Calculated properties

## Al₂Au [Fm3̄m, #225], Au-site Y
optB86b-vdW on r2SCAN geometries results
remark: not checked against measurements
dissolution energy of Y with elemental bulk Y and Au as reference states: 3.01 eV

## AlRh [Pm3̄m, #221], Rh-site Ta, element-rich limits at μ_i = μ_i(pure element) or where a vacancy formation energy reaches zero, other compounds neglected
optB86b-vdW on r2SCAN geometries results
remark: not checked against measurements
heat of solution of bulk tantalum at the Rh-rich limit: 3.18 eV
heat of solution of bulk tantalum at the Al-rich limit: 1.45 eV